crystal	symmetry	system	method	result
tetragonal Co8Ni	I4/mmm	neutral vacancy on the cobalt sublattice (VCo) (next to 11 Co and 1 Ni), 27-atom cell	r2SCAN	N(E) within ~0.4 eV of EF 0.816 states/eV per atom; near-EF spin polarization -65.04 %; net magnetic moment of the simulation cell (spin only) 45.27 μ_B; maximum local spin moment 2.014 μ_B
hexagonal MgB2	-	tin dopant on a magnesium site (SnMg), 1 in 24	PBEsol	N(E) within ~0.4 eV of EF 0.221 states/eV per atom
tetragonal ordered CaIrGe0.5Si0.5	P4mm	neutral vacancy on the germanium sublattice (VGe), 24-atom cell	TM	N(E) within ~0.4 eV of EF 0.502 states/eV per atom
tetragonal MgLa2Rh3Ge4	P-4m2	-	HSE06	N(E) within ~0.4 eV of EF 0.475 states/eV per atom